At the r2SCAN meta-GGA level, a neutral vacant Pt site (next to 8 Pt, 2 W and 2 Zn) in ZnPt₆W in P4/mmm (32-site supercell, all Δμ = 0 relative to the elemental phases) shows a defect formation energy of 1.53 eV. At the PET-MAD-S 1.6 (machine-learned potential) level, a neutral C vacancy (site 3 of 6) in GeSiC3 in Cm (30-atom cell, from the pure elements) shows a defect formation energy of -1.64 eV. According to SOGGA, a neutral vacant Pd site (site 1 of 5) in Pd₁₂TaY₃ in P4/mmm (32-site supercell, all Δμ = 0 relative to the elemental phases) (remark: doubtful: it includes the strain energy of another functional's geometry) has a defect formation energy of 2.01 eV. At the r2SCAN+SOC level, a neutral vacant Ag site (site 3 of 3) in Ag₃Pt₂ in P2/m (30-site supercell, μ_Pt at the Pt-rich limit) (remark: doubtful: it includes the strain energy of another functional's geometry) shows a defect formation energy of 0.99 eV. At the HSE06 hybrid DFT level, the neutral Y self-interstitial in AgY₄ in I4/m (25-site supercell, μ_Ag at the Ag-rich limit) (remark: doubtful: it includes the strain energy of another functional's geometry) shows a defect formation energy of 2.54 eV. According to optB88-vdW, neutral antisite Ga on the Pt sublattice (4-fold site) in Ga₄CuPt₃Ca₂ in P4̄m2 (30-site supercell, all Δμ = 0 relative to the elemental phases) (remark: doubtful: it includes the strain energy of another functional's geometry) has a defect formation energy of 1.04 eV. At the r2SCAN+SOC level, neutral antisite Nb on the Ir sublattice in ordered Ta₀.₅Nb₂.₅Ir in P4̄m2 (32-site supercell, all Δμ = 0 relative to the elemental phases) (remark: doubtful: it includes the strain energy of another functional's geometry) shows a defect formation energy of 2.18 eV. At the DFT (PBEsol) level, a neutral vacant Rh site (next to 1 Au and 6 La) in AuCoRh₂La₆ in R3 (30-site supercell, all Δμ = 0 relative to the elemental phases) shows a defect formation energy of 1.54 eV. At the r2SCAN meta-GGA level, neutral O at an interstitial site in AgNa₂SbCl₆ in R3 (40-site supercell, all Δμ = 0 relative to the elemental phases) shows a defect formation energy of 0.86 eV. According to r2SCAN meta-GGA, a neutral vacant Zr site (14-fold site) in Bi₂FeZr₆ in P31m (27-site supercell, all Δμ = 0 relative to the elemental phases) has a defect formation energy of 2.84 eV. According to r2SCAN meta-GGA, a neutral vacant Pt site in PtTiSi in Pnma (24-site supercell, all Δμ = 0 relative to the elemental phases) has a defect formation energy of 2.99 eV. At the DFT (PBEsol) level, a neutral Sc-on-Zn antisite in Sc4Pd2NiZn in R-3m (32-atom cell, from the pure elements) shows a defect formation energy of 1.64 eV. At the MACE-MPA-0 (machine-learned potential) level, a neutral Ge interstitial in CaPt4Ge2 in P42/mnm (28-atom cell, from the pure elements) shows a defect formation energy of 1.96 eV. According to optPBE-vdW, a neutral La-on-Ga antisite (12-fold site) in Mg2La3Ga9 in C2/m (28-atom cell, from the pure elements) (remark: doubtful: it includes the strain energy of another functional's geometry) has a defect formation energy of 1.32 eV. At the r2SCAN meta-GGA level, a neutral vacant Au site (site 3 of 4) in InAu₄Si in P1̄ (36-site supercell, all Δμ = 0 relative to the elemental phases) (remark: doubtful: it includes the strain energy of another functional's geometry) shows a defect formation energy of 0.32 eV. According to MS-B86bl, a neutral vacant S site (4-fold site) in AlRbS₂ in C2 (32-site supercell, all Δμ = 0 relative to the elemental phases) (remark: doubtful: it includes the strain energy of another functional's geometry) has a defect formation energy of 3.30 eV.